crystal; symmetry; case; functional; result
Pt₇Ge; No. 225; -; AM05; electronic density of states near the Fermi level (within about 0.2 eV) 1.116 states/eV per atom
WSrPO₂; No. 123; at 4 gigapascals; GGA-PBEsol; electronic density of states near the Fermi level (within about 0.2 eV) 0.253 states/eV per atom
Sn₂C₃; No. 160; at 2 gigapascals; GGA-PBEsol; electronic density of states near the Fermi level (within about 0.2 eV) 0.174 states/eV per atom
Al₂Fe₃Si; No. 164; (0001) biaxial strain, ε∥ = +2%, ε⊥ = 0; GGA-PBEsol; "electronic density of states near the Fermi level (within about 0.2 eV) 0.922 states/eV per atom; spin polarisation in the vicinity of the Fermi level -42.39 %; highest spin magnetic moment among all atomic sites 0.425 μB; mean in-plane stress σ∥ (positive = tensile) 9.765 GPa"
Mo2IrCo5; Amm2; +2.25% shear strain between [010] and [100]; GGA-PBEsol; "electronic density of states near the Fermi level (within about 0.2 eV) 0.844 states/eV per atom; spin polarisation in the vicinity of the Fermi level 4.46 %; highest spin magnetic moment among all atomic sites 0.550 μB; energy difference ΔE with respect to the unstrained lattice 2.431 meV atom⁻¹; shearing stress (τ) 2.938 GPa"
Al₂Mo₅C₂N; No. 166; -; r²SCAN; electronic density of states near the Fermi level (within about 0.2 eV) 0.799 states/eV per atom
Pt₅ScSb; No. 123; -; r²SCAN; "electronic density of states near the Fermi level (within about 0.2 eV) 0.155 states/eV per atom; VRH shear modulus G 74.73 GPa; Young's modulus (Voigt–Reuss–Hill average) 198.6 GPa; c11 271.5 GPa; c12 148.8 GPa; c13 158.3 GPa"
Pd₃CaB; No. 221; -; LDA (VWN); electronic density of states near the Fermi level (within about 0.2 eV) 0.717 states/eV per atom